Simulation summary

r2SCAN meta-GGA gives Hf₂PdPt₃ (space group P4mm) a DOS at the Fermi level (SOC included) of 0.59 per eV per atom.

r2SCAN meta-GGA predicts that ZrVMo (space group Imma) has an interband imaginary permittivity ε″ at 3 eV of 21 and an interband imaginary permittivity ε″ at 5 eV of 12.

r2SCAN meta-GGA gives LaAgIn₂ (space group I4/mmm) a formation energy from the elements of -0.5 eV/atom.

r2SCAN+rVV10 gives Tl₂Hg₃Se₄ (space group C2/c) a Hg–Se nearest-neighbor distance of 2.49 Å and a Tl–Se nearest-neighbor distance of 3.07 Å.